Simulation summary

compound; symmetry; case; functional; remark; result; experiment
NbNi4P16; C2/c; -; r²SCAN+rVV10; -; mean atomic volume 14.6 Å^3/atom; -
BaSr7Ac8Ga8Ti8O48; F-43m, #216; gap: own, wavelength: 266, thickness: 500; r²SCAN; -; calculated Kane energy parameter of the lowest vertical band-to-band transition 0.00 eV; -
CaSnTe2; P4/nmm; -; r²SCAN+rVV10; -; bulk elastic modulus 44 GPa; -
LiAgCdSnSe4; Pc; temperature: 300; r²SCAN; -; c-axis κ_lat at 300 K from first-principles Boltzmann transport (r²SCAN) 1.33 W m-1 K-1; -
KAg3Au2; Cmmm, #65; -; r²SCAN; -; mean atomic volume 21.5 Å^3/atom; -
ZnBe2Te3; Imm2, #44; temperature: 300; HSE06; -; component of the lattice thermal conductivity tensor along c at 300 K (DFT-HSE06, BTE) 20.45 W m-1 K-1; -
LaY(BH4)6; Fm-3, #202; -; r²SCAN; -; net magnetic moment μ 0.00 μB per atom; -
Cs4FeIrO6; C2, #5; -; r²SCAN+U; -; mean atomic volume 20.5 Å^3/atom; -
BaVO3; C2221, #20; -; r²SCAN+U; -; enthalpy of formation -2.90 eV per atom; -
β-CuSCN; P63mc, #186; (10-10)-oriented surface; r²SCAN; -; surface energy σ 0.15 J m-2; -
Te3Se; C2/m, #12; (110)-oriented surface; r²SCAN+rVV10; -; surface energy σ 0.20 J m-2; -
B6TeO12; Pnnm; temperature: 300; r²SCAN; -; "lattice contribution to the thermal conductivity at 300 K, maximized over direction (Boltzmann equation, r2SCAN functional) 42.00 W m-1 K-1; direction-averaged phonon thermal conductivity of the isotopically pure crystal at 300 K from the Boltzmann transport equation with r2SCAN 37.69 W m-1 K-1; four-phonon scattering fraction for heat-carrying modes at 300 K from the Boltzmann transport equation with r2SCAN 2.5 %; thermal-conductivity-weighted median phonon mean free path at 300 K from r2SCAN BTE calculations 151.1 nm; aa component of the lattice thermal conductivity tensor at 300 K (BTE with r2SCAN force constants) 33.02 W m-1 K-1; κ_ph(300 K) parallel to b from the Peierls–Boltzmann equation at the r²SCAN level 42.00 W m-1 K-1"; -
BaPbBiAsF4; P3m1, #156; -; HSE06 with spin-orbit coupling; -; Rashba contribution to the spin texture at the valence band edge (HSE06) 100 %; -
Mn7FeNO17; P1; -; r²SCAN+U; -; net magnetic moment μ 0.00 μB per atom; -
VW3; Fm-3m, #225; -; r²SCAN; -; bulk elastic modulus 291 GPa; -
CsAlSeS; Cc, #9; -; HSE06; -; calculated band gap 4.12 eV; -
VO2F; Cmc21; -; r²SCAN+U; -; signed distance to the hull of all other phases (positive above) 57 meV atom⁻¹; -
hexagonal GaS; -; -; r²SCAN+rVV10; -; calculated band gap 1.90 eV; band gap 2.53 eV
CuMn3N4; I4/mmm, #139; -; r²SCAN; -; "modulus of rigidity 111 GPa; Young modulus 285 GPa"; -
HgCdTeSe; R3m; -; r²SCAN; -; enthalpy of formation -0.44 eV per atom; -
LiCaPbInSe4; Imma, #74; -; r²SCAN; -; net magnetic moment μ 0.00 μB per atom; -
NaGa(BO3)F; P-6, #174; -; r²SCAN+rVV10; -; mean atomic volume 11.4 Å^3/atom; -
Ni3W4S8Br6; P312, #149; (10-12)-oriented surface; r²SCAN+rVV10; may be polar; surface energy σ 1.00 J m-2; -
GeSbS; P2221, #17; -; r²SCAN+rVV10; -; enthalpy of formation -0.20 eV per atom; -